{"compound": "Mo3SnTe8", "space_group": "Pm", "system": "sheet, 1 layer", "method": "MACE-MPA-0 (machine-learned potential)", "remark": "doubtful: it includes the strain energy of another functional's geometry", "enthalpy of formation [eV per atom]": -0.14}
{"compound": "ordered Zr₀.₈Ti₀.₂C", "space_group": "C2/m", "system": "(100)-oriented surface, film thickness 4.7 Å", "method": "PW91", "remark": "doubtful: it includes the strain energy of another functional's geometry", "E_surf [J/m^2]": 3.89}
{"compound": "TaSnTe₄", "space_group": "P2/m", "system": "nanosheet, number of layers: 2", "method": "rVV10", "nearest-neighbor distance averaged over all atoms [Å]": 2.850, "thickness t measured between outermost atomic centres [Å]": 10.15, "mean interlayer distance [Å]": 6.589}
{"compound": "α-BeCl₂", "system": "Te at the Cl position (Te_Cl), dopant: Te, 12.5%", "method": "r2SCAN+D3(BJ)", "calculated max. energy gap near E_F [eV]": 3.775, "calculated gap between the highest occupied and lowest unoccupied levels [eV]": 1.180}
{"compound": "TiVCo2Si2", "space_group": "Pmn21", "system": "(100) surface, 3.6 Å film", "method": "DFT-LDA", "average DOS within approximately ±0.2 eV of the Fermi level [states/eV per atom]": 1.130}
{"compound": "Mg₂Zn₂SnSiO₈", "space_group": "Imm2", "method": "GGA-PBE", "calculated band gap E_g [eV]": 1.77}
{"compound": "L1₁-ordered PtCu", "method": "CHGNet 0.3.0 (machine-learned potential)", "average volume per atom [Å³ per atom]": 14.0}
{"compound": "Ga₂AlAs₃", "space_group": "Imm2", "system": "Si at the As position (Si_As) (next to 2 Al and 2 Ga), dopant: Si, 16.7%", "method": "GGA-PBE", "a-axis lattice constant [Å]": 4.046, "length of lattice vector b [Å]": 12.23, "c [Å]": 5.777, "mean dopant-site bond length (CN = 4) [Å]": 2.450, "ΔV/V (per-atom volumes) [%]": -0.115}
{"compound": "NiAsP", "space_group": "Pca2₁", "system": "(010)-oriented surface, film thickness 11.1 Å", "method": "GGA-PBEsol", "E_surf [J/m^2]": 0.98}
{"compound": "β-Ge₃N₄", "system": "Ga at the Ge position (Ga_Ge), 1-in-12 replacement", "method": "r²SCAN", "remark": "doubtful: it includes the strain energy of another functional's geometry", "substitution energy [eV]": 0.83}
{"compound": "CaCdZn", "space_group": "Ima2", "method": "PET-MAD-S 1.6 (machine-learned potential)", "VRH shear modulus G [GPa]": 19.13, "E_VRH [GPa]": 49.91}
{"compound": "Na₃PN₂O₆", "space_group": "Imm2", "system": "(010)-oriented surface, film thickness 5.2 Å", "method": "GGA-PBEsol", "conduction band minimum below the vacuum level [eV]": 2.66}
{"compound": "Y₂Te₂S", "system": "neutral S-on-Te antisite defect (S_Te) in a sheet, 35-site supercell", "method": "GGA-PBE", "conduction band minimum below the vacuum level [eV]": 4.94}
{"compound": "ordered Sc₀.₅Al₀.₅N", "space_group": "P4/mmm", "system": "(110)-oriented surface, film thickness 8.6 Å", "method": "HSE", "calculated band gap E_g [eV]": 2.52}
{"compound": "Zr₂TaNbN₄", "space_group": "Pmm2", "method": "r²SCAN", "enthalpy of formation [eV per atom]": -1.62}
{"compound": "TiGeO₄", "space_group": "Cmmm", "system": "neutral vacancy on the Ti sublattice (V_Ti), 24-site supercell", "method": "LAK", "calculated max. energy gap near E_F [eV]": 2.526, "calculated gap between the highest occupied and lowest unoccupied levels [eV]": 0.000}